Within a search for surface states (r2SCAN), orthorhombic ZnSiN<sub>2</sub> (remark: may differ on a face or cut of like energy) is found to have a theoretical intrusion of empty surface bands into the bulk gap of 0.58 eV, a theoretical extension of filled surface states into the gap from the valence band edge of 0.77 eV and a theoretical combined extension of occupied and unoccupied surface states into the gap of 1.34 eV.
Within r2SCAN+U, Ca<sub>5</sub>V<sub>3</sub>O<sub>12</sub> in Pnma is found to have a ΔE<sub>f</sub> of -3.03 eV atom⁻¹.
InSbTe3 in P21/m was studied in r2SCANh, where its ΔE<sub>f</sub> equals -0.27 eV atom⁻¹.
SnWO<sub>4</sub> in Pnna was studied in DFT-r2SCAN, where its ε<sub>elec</sub> from r2SCAN equals 6.71.